Calculated properties

At the DFT-HSE06 level, the F_O–F_O pair in polar orthorhombic HfO2 (space group Pca21, no. 29) (charge +1, spin 1/2, on the O site with 3 Hf at a mean 2.10 Å and the O site with 3 Hf at a mean 2.10 Å, about C1 symmetry, nucleus: Hf with 7 O at 2.06 to 2.23 Å, 3.33 Å from the atom with the most spin) (remark: hardly checked against measurements for such a metal; this charge is never the stable one; the electron may be partly the host's own; the orbital term is left out, and may be large; the isotropic part lacks core polarization) shows a principal component of A(¹⁷⁷Hf) with the smallest absolute value of -5.92 MHz, an intermediate-magnitude principal value of the ¹⁷⁷Hf hyperfine tensor of -11.4 MHz and a ¹⁷⁷Hf A-tensor eigenvalue of largest magnitude of -12.2 MHz.
At the r2SCAN+rVV10 level, the band of the antisymmetric deformation of CH3 bonded to Al (mixed with the antisymmetric deformation of CH3 bonded to Al and Rh; 2 modes per cell) at the reacting site before the step Cl* + AlMe2* → AlMe2Cl (earlier: AlMe2Cl monomer dissociates at its bond to Cl) on clean Rh(111) surface (1.0 nm² cell) (remark: not checked against measurements) shows an IIR per cell (E ⊥ surface) of 0.0 km/mol.
According to ωB97X-D3(BJ), the reactant complex of the gas-phase protolysis Rh(cod)Cp + HBr → Rh(cod)Br + CpH (singlet; cod: 1,5-cyclooctadiene) has a r_Rh–C (bond cleaved in the reaction) of 2.20 Å, a Rh-C Mayer bond order (bond broken by the reaction) of 1.87, a r_H–Br (bond cleaved in the reaction) of 1.45 Å, a H-Br Mayer bond order (bond broken by the reaction) of 0.88, a r_Rh–Br (bond formed during the reaction) of 3.95 Å and a Rh–Br Mayer BO (bond made in the reaction) of 0.04.
At the DFT-PBEsol level, the band of the rock of CH2 bonded to two C (mixed with the twist of CH2 bonded to C and Ir; bend of CH bonded to two C and Ru; the higher in wavenumber of 2 such; one mode per cell) at the reacting site after the step Ru(EtCp)2 → C14H17Ru* + H* (Ru(EtCp)2 dissociates at a C-H bond of an ethyl's CH3) on Ir(111), with a quarter layer of O in fcc hollows (2×2) (1.0 nm² cell) (remark: such values missed their lab check in r2SCAN+rVV10; the product may have lower forms) shows a harmonic vibrational frequency of 816 cm^-1.